First-principles data

HSE06 hybrid DFT gives a pair made of C on the O site and F on the O site in alpha-quartz SiO₂ [P3₂21, No. 154] (spin state with total moment 1 μB for defect charge +2 and 0 μB for defect charge +1, metastable form of the defect at charge +1) (remark: one charge is never the lowest (negative U); the pair isn't bound at some charges; such values missed their lab check) a relaxation energy in charge state +2, from the equilibrium geometry of charge state +1 of 2.33 eV and a relaxation energy in charge state +1, from the equilibrium geometry of charge state +2 of 2.29 eV.
r2SCAN meta-GGA predicts that a pair made of a substitutional As impurity and interstitial N in Si (spin state with total moment 1 μB for defect charge +1 and 0 μB for defect charge 0) (remark: one charge is never the lowest (negative U); one charge would lose its carrier to a band; from an extrapolated curve; such values missed their lab check) has a relaxation energy in charge state +1, from the equilibrium geometry of charge state 0 of 0.24 eV and a S (q = +1, from the q = 0 geometry) of 13.